Calculated properties

According to HSE06, Pd4Mg3Al (P4/mmm) (33% unlike-species pairs, P4/mmm ordering) (remark: doubtful: it includes the strain energy of another functional's geometry) has a configurational energy (Im-3m ordering taken as zero) of -8.783 meV atom⁻¹.

According to PET-OMAD-S (machine-learned potential), Ni3AgIn4 (P4/mmm) (50% unlike-species pairs, P4/mmm ordering) has a configurational energy (Im-3m ordering taken as zero) of -19.08 meV atom⁻¹.